Computed values

monoclinic ZrO2 (space group P21/c), Ge on Zr's site next to Nb on Zr's site, charge 0, spin 1/2, about C1 symmetry, nucleus: Nb with 7 O at 1.94 to 2.30 Å, part of the defect, 3.88 Å from the atom with the most spin by r2SCAN on HSE06 geometries (remark: this charge is never the stable one) -> Voronoi atomic spin population ρ 0.018 electrons
beta-silicon nitride, Nb replacing Si (NbSi), charge -1, spin 1, about Cs symmetry, nucleus: Si with 4 N at 1.67 to 1.76 Å, 3.02 Å from the atom with the most spin, mean of 2 alike by PBEsol on HSE06 geometries -> Voronoi atomic spin population ρ 0.042 electrons
baddeleyite-type hafnium oxide, Lu replacing Hf adjacent to Ta replacing Hf (LuHf–TaHf), charge +1, spin 1/2, about C1 symmetry, nucleus: Lu with 7 O at 2.15 to 2.33 Å, part of the defect, 2.33 Å from the atom with the most spin by PBEsol on HSE06 geometries -> Voronoi atomic spin population ρ 0.006 electrons
diamond cubic silicon, substitutional In atom adjacent to a substitutional S atom (InSi–SSi), charge 0, spin 1/2, about C3v symmetry, nucleus: Si with 4 Si at 2.36 to 2.37 Å, 5.87 Å from the atom with the most spin, mean of 6 alike by r2SCAN on HSE06 geometries (remark: probably depends on the cell's size) -> Voronoi atomic spin population ρ 0.009 electrons
zinc blende gallium phosphide, Zn replacing Ga adjacent to a P vacancy defect (ZnGa–VP), charge +1, spin 1/2, about C3v symmetry, nucleus: P with 4 Ga at 2.36 Å, 5.79 Å from the atom with the most spin, mean of 6 alike by DD-PBE0 on HSE06 geometries (remark: this charge is never the stable one) -> Voronoi atomic spin population ρ 0.005 electrons
4H-silicon carbide, Pt replacing Si (PtSi), 4H polytype, charge -2, spin 1, on the hexagonal site of Si, about C3v symmetry, nucleus: Si with 4 C at 1.82 to 1.91 Å, 3.1 Å from the atom with the most spin, mean of 3 alike by HSE06 (remark: the ground state is unsure) -> Voronoi atomic spin population ρ 0.006 electrons, spin-up minus spin-down s occupation in the atom's PAW sphere -0.001 electrons, spin-up minus spin-down p occupation in the atom's PAW sphere -0.001 electrons, d contribution to the site's PAW-sphere spin magnetisation 0.004 electrons
rutile (titanium dioxide), Ni replacing Ti (NiTi), charge +1, spin 1/2, about C1 symmetry, nucleus: Ti with 6 O at 1.80 to 2.19 Å, 2.19 Å from the atom with the most spin by HSE06 (remark: this charge is never the stable one; the ground state is unsure) -> Voronoi atomic spin population ρ -0.014 electrons, spin-up minus spin-down s occupation in the atom's PAW sphere -0.001 electrons, spin-up minus spin-down p occupation in the atom's PAW sphere -0.003 electrons, d contribution to the site's PAW-sphere spin magnetisation -0.012 electrons
zinc-blende GaAs (space group F-43m), Mg on Ga's site next to interstitial H, charge -1, spin 1/2, about Cs symmetry, nucleus: Ga with 4 As at 2.44 to 2.46 Å, 7.95 Å from the atom with the most spin by PBEsol on HSE06 geometries (remark: this charge is never the stable one; not fully relaxed) -> Voronoi atomic spin population ρ 0.030 electrons
ordered Hf<sub>0.5</sub>Zr<sub>0.5</sub>O<sub>2</sub> (space group Pc), La replacing Hf adjacent to Ta replacing Hf (LaHf–TaHf), polar orthorhombic phase, Hf and Zr in alternate (001) planes, charge -1, spin 1/2, about C1 symmetry, nucleus: Zr with 7 O at 2.04 to 2.26 Å, 3.45 Å from the atom with the most spin by r2SCAN on HSE06 geometries -> Voronoi atomic spin population ρ 0.017 electrons
zinc blende Si<sub>0.5</sub>Ge<sub>0.5</sub>, Cd replacing Si (CdSi), an ordered alloy, charge 0, spin 1, about C3v symmetry, nucleus: Ge with 3 Si at 2.36 to 2.38 Å and 1 Cd at 2.60 Å, with the most spin, mean of 3 alike by HSE06 (remark: the ground state is unsure; probably depends on the cell's size) -> Voronoi atomic spin population ρ 0.236 electrons, spin-up minus spin-down s occupation in the atom's PAW sphere 0.010 electrons, spin-up minus spin-down p occupation in the atom's PAW sphere 0.131 electrons, d contribution to the site's PAW-sphere spin magnetisation 0.003 electrons
cubic diamond (carbon), substitutional Mg atom adjacent to a H interstitial (Mg<sub>C</sub>–H<sub>i</sub>), charge 0, spin 1/2, about Cs symmetry, nucleus: Mg with 1 H at 1.56 Å and 10 C at 1.80 to 2.49 Å, part of the defect, 1.8 Å from the atom with the most spin by r2SCAN on HSE06 geometries -> Voronoi atomic spin population ρ 0.052 electrons
α-quartz silica (space group P3<sub>2</sub>21), Cd replacing Si (CdSi), charge -1, spin 1/2, about C1 symmetry, nucleus: Si with 4 O at 1.60 to 1.62 Å, 3.51 Å from the atom with the most spin by DD-PBE0 on HSE06 geometries -> Voronoi atomic spin population ρ 0.000 electrons
wurtzite aluminum nitride (space group P6<sub>3</sub>mc), Sn replacing Al (SnAl), charge 0, spin 1/2, about Cs symmetry, nucleus: Sn with 4 N at 2.10 to 2.16 Å, part of the defect and with the most spin by DD-PBE0 on HSE06 geometries (remark: this charge is never the stable one) -> Voronoi atomic spin population ρ 0.261 electrons